DFT results

| Formula | Space group | Case | Method | Remark | Electron effective mass [electron masses] |
|---|---|---|---|---|---|
| tin zinc sulfide SnZnS₂ | Cm, No. 8 | - | LDA+SOC | - | 0.25 |
| copper zinc titanium selenide Cu₂ZnTiSe₄ | I4̄2m, No. 121 | - | r2SCAN meta-GGA | - | 1.17 |
| aluminum nitride (AlN) | P6₃/mmc, No. 194 | uniaxial strain ∥ [112̄0]: -0.75% | DFT (PBE) | doubtful | 0.44 |
| cubic PbZrO3 | Pm-3m | - | DFT (PBEsol) | - | 0.26 |
| rubidium nickel sulfide Rb₂Ni₃S₄ | Fmmm, No. 69 | uniaxial strain ∥ [010]: -2.25% | vdW-DF-cx | - | 1.10 |
| strontium lead titanium oxide Sr₂PbTiO₆ | I4/m, No. 87 | - | RPBE | - | 0.40 |
| scandium bismuth oxide Sc₃BiO₆ | R3, No. 146 | - | DFT (PBEsol) | - | 1.29 |
| ordered Ge₀.₇₅Si₀.₂₅O₂ | C2, No. 5 | - | DFT (PBE) | - | 0.52 |
| Sn3GeO4 | Cm | - | DFT-LDA | - | 0.30 |
| ordered AlP₀.₂₅Sb₀.₇₅ | Amm2, No. 38 | cell parameters taken from Ga₄PSb₃ | PBEsol+D3 | doubtful: the gap is so narrow that the bands may be inverted | 0.12 |
| GaAl₂BAs₄ | Cm, No. 8 | +2.4% axial strain along [100] at fixed cross-section | r2SCAN meta-GGA | - | 0.17 |
| Li2TaNbO6 | C2 | +0.5% uniaxial strain along [010] | DFT (PBE) | doubtful | 4.00 |
| Cd₂GeSiN₄ | Pc, No. 7 | - | DFT (PBE) | - | 0.20 |
| ordered Mg₀.₇₅Hg₀.₂₅S | P3m1, No. 156 | - | DFT (PBEsol) | - | 0.19 |
| ordered Hf₀.₂₅Ti₀.₇₅O₂ | C222, No. 21 | uniaxial strain ∥ [010]: +1.2% | GFN1-xTB (tight binding) | doubtful | 1.20 |
| barium lead zirconium oxide BaPbZr₂O₆ | Pmm2, No. 25 | - | DFT (PBE) | - | 0.70 |